{"formula": "cubic strontium titanium oxide", "case": "As_Sr", "xc": "HSE", "minimum As–O interatomic distance in charge state +1 [Å]": 1.83, "As dopant offset from the lattice site at q = +1 [Å]": 0.85}